| crystal | space group | system | functional | remark | result |
|---|---|---|---|---|---|
| Ge | - | Rh_Ge, at the measured lattice, charge -1, atom: Ge with 1 Rh at 2.34 Å and 3 Ge at 2.47 to 2.49 Å, 2.3 Å from the defect | PBEsol ΔSCF on r2SCAN geometries | such values missed their lab check; one k-point can split like atoms by about 0.3 eV; less sure, as charge may have moved towards the hole | Ge 2p core-level shift (CLS) referenced to the ideal bulk crystal -0.40 eV |
| Ar + Ge system (two neutral atoms in free space) | - | lowest state found, referenced to the free atoms | scalar-relativistic CCSD(T) | not checked against measurements | interaction potential at an internuclear distance of 1.5 Å 13.90 eV; interaction potential at an internuclear distance of 1.6 Å 9.431 eV; interaction potential at an internuclear distance of 1.8 Å 4.413 eV; interaction potential at an internuclear distance of 2 Å 2.081 eV; interaction potential at an internuclear distance of 2.2 Å 0.962 eV; interaction potential at an internuclear distance of 2.4 Å 0.417 eV |
| anatase TiO₂(101) fluorinated to 10.3 F per nm² | - | reaction Ti* + 4 F* + 3 Hacac(g) → Ti vacancy + TiF(acac)3(g) + 3 HF(g) at a top Ti atom (originally bonded to 4 O and 2 F), surface unit cell of 1.16 nm² | r2SCAN+rVV10 | this method missed its lab check on which materials etch | energy of the overall reaction per atom removed 4.33 eV |
| Ruddlesden-Popper Ca2TiO4 | - | (001) film at -2% biaxial strain, space group Pbca, the ideal Ruddlesden-Popper cell's axes a ≤ b, single domain at 0 K and fixed strain | r2SCAN+rVV10 with PBEsol's Born charges and ε∞ | this method missed its lab check | smallest principal component of the static permittivity tensor 19.2; principal static dielectric constant ε2 (ε1 ≤ ε2 ≤ ε3) 57.1; static relative permittivity εr (maximum principal value) 78.9 |
| GaAs | F-43m | Be on Ga's site at the Ga core of the 90° Shockley partial, Burgers vector 1/6⟨112⟩, line along ⟨110⟩, glide plane (111), core structure: glide set, with the double-period reconstruction, one defect per 16.0 Å of line | dielectric-dependent r2SCAN hybrid on r2SCAN geometries | the same calculation in r2SCAN missed its lab check in Si; includes the potential of a charged line, which depends on the cell | Eb to the dislocation (Eb > 0 attractive), EF at midgap, q_core = +1, q_bulk = -1 0.15 eV |
| ferroelectric LiNbO₃ | - | Siᵢ | r2SCAN meta-GGA | the guest may have taken a host atom's site | shortest Si–O bond length, q = +4 1.76 Å |
| a vacancy of O at the 180° domain wall on (100) in polar orthorhombic (Pca21) ZrO2 | - | with the tetragonal pattern reversed and the polar layers in register, charge +2, defect at (0.25, 0.25, 0.25) of the non-polar parent's cell, 4-fold O site, one defect per 51 Å² of wall | r2SCAN+rVV10 | not checked against measurements; the wall slides freely from some places; uncorrected for its images' field, which can attract the wall | defect–domain-wall binding energy (positive = attractive) 0.313 eV |
| gas-phase reaction CHF3 → CF3 + H | - | - | CCSD(T)//PBE0-D3(BJ) | not checked against measurements | 298 K enthalpy of reaction 446.9 kJ mol⁻¹ |
| atomic Sc adsorbed on Al/Sc-terminated Al3Sc(111) precovered with 12.1 N per nm² | - | 1.16 nm² cell | RPBE//rev-vdW-DF2 | the same calculation in rev-vdW-DF2 missed its lab check on clean surfaces; the surface itself rearranges; the layer rearranges into a higher form than its reference, and a lower one may exist; the layer has a lower arrangement that the search missed; may include a further rebuilding of the surface | formation energy relative to Sc(s) -2.17 eV; coverage-induced change in adsorption energy from the clean surface (positive if weaker) -2.58 eV |
| Cl atom loss from gaseous SeCl(NH₂) to form Se(NH₂) | - | - | r2SCAN-D4//ωB97X-D3(BJ) | not checked against measurements | BDE at 0 K 2.60 eV |
| zinc-blende Ge₀.₅Si₀.₅ | - | Sr_Ge | DD-RSH-CAM | - | shortest Sr–Si bond length, q = 0 2.80 Å; off-centre displacement of the Sr atom at charge 0 1.30 Å; shortest Sr–Si bond length, q = -1 2.81 Å; off-centre displacement of the Sr atom at charge -1 1.26 Å; shortest Sr–Si bond length, q = -2 2.78 Å; off-centre displacement of the Sr atom at charge -2 1.23 Å |
| gaseous AlCl(OH) | - | name: chloro(hydroxo)aluminium | ωB97X-D3(BJ) | - | charge on the Al atom from Hirshfeld population analysis (HPA) 0.45 e; charge on the Cl atom from Hirshfeld population analysis (HPA) -0.22 e; Hirshfeld (stockholder) charge of coordinated OH -0.23 e; Hirshfeld Nα − Nβ for the Al atom 0.81; Hirshfeld Nα − Nβ for the Cl atom 0.10; Hirshfeld ρs(OH ligand) 0.09 |
| bare W(110) | - | reaction HfCp2Me2 → Hf(C5H5)2Me* + Me* (HfCp2Me2 = bis(cyclopentadienyl)dimethylhafnium) at a full inhibitor layer of 3-hexyne (bound by hexyne → C6H9* + ½ H2; 3.4 per nm²), less one molecule per cell,, 1.48 nm² cell, gas at 10 Pa | transition-state theory on optB88-vdW//r2SCAN+rVV10 | not checked against measurements; from a constrained structure, not a true saddle; other bonds change too; with estimated vibrations | log10(k_−1/s⁻¹) for the reverse step at 250 °C -1.1 |
| low-density amorphous InGaZnO₄ (5.53 g/cm³) | - | In atom (bonded to 5 O; 3.45 Å from the defect) at interstitial H (charge -1; as H on metal; nearest metals In at 1.8 Å, In at 2.1 Å, Zn at 2.9 Å, In at 3.4 Å and In at 3.5 Å) | r2SCAN meta-GGA | such values missed their lab check, which had only other elements; a learned potential made the glass; usually not the lowest form at this charge; the sign means little, as η is near 1 | C_Q (e²qQ/h) of ¹¹⁵In 231 MHz; EFG tensor asymmetry 0.91 |
| P adatom on a freestanding 2H-MoTe₂ monolayer | - | - | dielectric-dependent range-separated hybrid r2SCAN | such values missed their lab check | (+2/+1) thermodynamic transition level above the valence band edge -0.15 eV; (+2/+1) thermodynamic transition level below the conduction band edge 2.05 eV; absolute (+2/+1) transition level (vacuum level = 0) -5.55 eV; (+1/0) thermodynamic transition level above the valence band edge 0.34 eV; donor ionization energy (+1/0) 1.56 eV; absolute (+1/0) transition level (vacuum level = 0) -5.06 eV |
| RuAl | Pm-3m | Zn migration by the vacancy mechanism, on Ru's site, paired with a vacancy of Ru, rich limits set by the pure elements or spontaneous vacancies, ignoring other compounds | r2SCAN meta-GGA | this method missed its lab check; an upper bound; diffusion in real samples may be far faster | Ru-rich activation energy for diffusion via equilibrium vacancies 3.91 eV; Al-rich activation energy for diffusion via equilibrium vacancies 2.48 eV |
| gaseous [LiH]2 | - | name: lithium hydride dimer | ωB97X-D3(BJ) | - | harmonic vibrational wavenumber (mode 1 of 6, in increasing order) 539 cm-1; harmonic vibrational wavenumber (mode 2 of 6, in increasing order) 629 cm-1; harmonic vibrational wavenumber (mode 3 of 6, in increasing order) 925 cm-1; harmonic vibrational wavenumber (mode 4 of 6, in increasing order) 1010 cm-1; harmonic vibrational wavenumber (mode 5 of 6, in increasing order) 1089 cm-1; harmonic vibrational wavenumber (mode 6 of 6, in increasing order) 1213 cm-1 |
| adsorbed BCl₃ on a fluorinated α-Al₂O₃ (0001) surface carrying 15.3 bridging F atoms per nm² | - | intact molecule, surface coverage 0.73 nm^-2 | r2SCAN+rVV10 | - | adsorbate net charge from Bader analysis 0.02 e; E_vac(after adsorption) − E_vac(before adsorption) 0.00 eV |
| RuI₃ | Pmmn, #59 | - | optB88-vdW//rev-vdW-DF2 | not checked against measurements | harmonic-phonon reaction enthalpy for formation from solid Ru and I2 gas (298 K, 1 bar) -0.409 eV atom⁻¹ |
| reaction of adsorbed Ta(CH₃)₃Cl₂ with adsorbed H to form adsorbed Ta(CH₃)₃Cl and adsorbed HCl on the Al-terminated (110) facet of Al₃Ta | - | - | harmonic transition-state theory on rev-vdW-DF2 | this method missed its lab check on barriers; only an estimate, as no saddle converged | log₁₀(k_−1/s⁻¹), reverse step, per site with θ = 1 for each reacting adsorbate, T = 300 °C 3.3 |
| gaseous FeCl2(CO)4 | - | name: tetracarbonyldichloroiron | ωB97M-V//ωB97X-D3(BJ) | - | electronic energy difference E(quintet) − E(singlet) 0.47 eV |
| bare (0001) face of ruthenium | - | reaction Ru(cymene)(chd) → Ru(cymene)* + chd* (Ru(cymene)(chd) = (1,3-cyclohexadiene)(p-cymene)ruthenium) at a full inhibitor layer of acetic acid (bound by AcOH → C2H3O2* + ½ H2; 7.6 per nm²), 1.57 nm² surface unit cell | r2SCAN+rVV10 | not checked against measurements; a surface atom is drawn up, over an unknown barrier; from a constrained structure, not a true saddle; the inhibitors move aside, over an unknown barrier | apparent activation energy relative to the separated reactants 6.63 eV; activation energy from the adsorbed state 7.21 eV; ETS(inhibited) − ETS(uninhibited), each at its best site 9.44 eV |
| Zn-Si co-doped wurtzite GaN with 8.33% Zn and 8.33% Si on the cation sites | - | zero external stress, single Ga₄₀Zn₄Si₄N₄₈ SQS cell, lowest-lying free (unconstrained) switching path found, 48-f.u. cell | HSE06 on r2SCAN+rVV10 geometries | not checked against measurements | activation barrier for ferroelectric switching 98.3 meV per formula unit |
| 4H-SiC | - | In_Si, 4H polytype, charge 0, spin 1/2, on the hexagonal site of Si, about C1 symmetry, nucleus: C with 3 Si at 1.84 to 1.86 Å and 1 In at 2.13 Å, 3.47 Å from the atom with the most spin | PBEsol on HSE06 geometries | - | isotropic ¹³C hyperfine coupling constant 8.42 MHz; ¹³C anisotropic hyperfine parameter b (A∥ = a + 2b) 12.3 MHz; Voronoi atomic spin population ρ 0.123 electrons |